Simulation summary

Task: estimate the harmonic transition-state theory on optB88-vdW//rev-vdW-DF2 result for CO(ad) → C(ad) + O(ad) on Mo(110) (CO precoverage: 7.1 nm⁻²) (slab cell with a surface area of 1.12 nm²) (remark: the same calculation in rev-vdW-DF2 missed its lab check on clean surfaces' barriers; the barrier may be too high, as the path starts above the reactants' lowest state).
Answer: log10 of the forward rate constant in s⁻¹ at 200 °C -0.7, log10 of the forward rate constant in s⁻¹ at 300 °C 1.5 and log10 of the forward rate constant in s⁻¹ at 400 °C 3.1

Q: What does harmonic transition-state theory on rev-vdW-DF2 give for the reaction CH2CC* + O* → CHCC* + OH* on Ru(10-11) (remark: this method missed its lab check on barriers)?
A: The log₁₀(k1/s⁻¹), forward step, per site with θ = 1 for each adsorbed reactant, T = 200 °C is -3.2, the log₁₀(k1/s⁻¹), forward step, per site with θ = 1 for each adsorbed reactant, T = 300 °C is -0.3, the log₁₀(k1/s⁻¹), forward step, per site with θ = 1 for each adsorbed reactant, T = 400 °C is 1.8 and the log10 kb (s⁻¹ per site, unit coverages) at 300 °C is 2.0.